According to LAK + defect scattering theory, off-center H_Mo in MoSi2 (I4/mmm, No. 139) (remark: not checked against measurements; only the initial slope, as a whole at.% may add far less) has an average residual resistivity per at.% over crystal directions, dilute limit of 64.4 μΩ cm per at.%. At the LAK + defect scattering theory level, a P-on-Si substitution in TiSi2 (Cmcm, No. 63) (the 4c Si site whose nearest neighbor is Si at 2.38 Å) (remark: not checked against measurements) shows an average residual resistivity per at.% over crystal directions, dilute limit of 3.49 μΩ cm per at.%. According to LAK + defect scattering theory, a substitutional P impurity in Ag (Fm-3m, No. 225) has a residual resistivity per atomic percent in the dilute limit of 8.92 μΩ cm per at.%. According to PBEsol + defect scattering theory, interstitial Al in RhAl (Pm-3m) (remark: not checked against measurements; a host atom left its site as it relaxed) has a residual resistivity per atomic percent in the dilute limit of 27.3 μΩ cm per at.%.